formula & symmetry & system & theory & result \\
\hline
CuLaOI$_2$ & #11 & - & DFT-r2SCAN & calculated band gap 2.13 eV \\
CoFeSb & #216 & compare: mixture & DFT (LDA) & volume in the local-density approximation 15.05 Å³ per atom; E$_{form}$ calculated within the LDA 0.053 eV/atom; maximum atomic moment m$_{max}$ within the LDA 2.65 Bohr magnetons \\
(11$\bar{2}$0)-oriented GaNiCoGe$_2$ surface & #156 & no spin & DFT-PBEsol & surface energy γ 0.97 J m-2 \\
NiCuO$_2$ & #12 & - & r²SCAN+U+rVV10 & volume 9.5 Å³ per atom \\
ordered Ge$_{0.1}$Si$_{0.9}$ & #82 & - & DFT-HSE06 & calculated minimum direct band gap 1.82 eV; calculated energy gap including spin-orbit interaction 1.09 eV \\
(101)-oriented CuNdO$_3$ surface & #57 & - & DFT-r2SCAN & surface energy γ 1.00 J m-2 \\
CTAS (TaAl$_3$Ca$_3$Si$_2$O$_{14}$) & - & point defect $\mathrm{H_{i}}$ & the study of a defect (r²SCAN, against HSE06's band edges) & defect formation energy (DFE) with E$_F$ at the center of the band gap, under defect-favoring growth conditions 0.72 eV \\
Ba2CuO3 & Immm & - & r²SCAN+U & shear modulus 41 GPa; Young's modulus (Y) 107 GPa \\
ordered Cs$_{0.5}$K$_{0.5}$Si & #146 & - & DFT-r2SCAN & E$_f$ -0.14 eV/atom \\
CuLu$_2$O$_4$ & #139 & - & r²SCAN+U & B$_0$ 171 GPa \\
LiZn4AlSi6S6 & Cmc21 & - & r²SCAN+rVV10 & volumetric mass density 3.07 g/cm³; E$_{hull}$ (compound itself excluded from the hull) 51 meV atom⁻¹; E$_{coh}$ 4.01 eV/atom \\
(10$\bar{1}$)-oriented WMgN$_2$ surface & #11 & - & DFT-r2SCAN & surface energy γ 1.25 J m-2 \\